1. Sc<sub>2</sub>La<sub>3</sub>Si<sub>3</sub>O<sub>9</sub>N<sub>3</sub> [R-3c]: DFT-HSE06 theoretical least direct gap 1.78 eV, theoretical band gap with spin-orbit coupling 1.78 eV, density 5.12 g/cm³, energy above competing phases 131 meV/atom
2. MoBa<sub>2</sub>O<sub>5</sub> [Pna2<sub>1</sub>]: r2SCAN+U, of the electrons alone, at long wavelengths birefringence 0.074, refractive index 2.068
3. Mg<sub>2</sub>B<sub>3</sub>C<sub>3</sub> [P6<sub>3</sub>/mcm]: DFT-r2SCAN density 2.73 g/cm³, energy above competing phases 70 meV/atom, cohesive energy 5.75 eV/atom, states at Fermi level 0.11 per eV per atom
4. Zr<sub>2</sub>SrN<sub>3</sub> (01-11) [P-3m1]: DFT-r2SCAN work function 2.30 eV
5. orthorhombic barium orthosilicate [Pnma]: DFT-r2SCAN hole self-trapping energy 0.72 eV, depth of the self-trapped hole's level 1.94 eV
6. PbLi<sub>2</sub>TeO<sub>6</sub> (100) [Pnn2]: r2SCAN+rVV10 surface energy 1.11 J/m2
7. lanthanum tantalate [I4<sub>1</sub>/a]: DD-r2SCANH with spin-orbit coupling excess of the least direct gap over the band gap by DD-r2SCANH 0.14 eV
8. NdHSe [P4/nmm]: r2SCAN+rVV10 density 6.73 g/cm³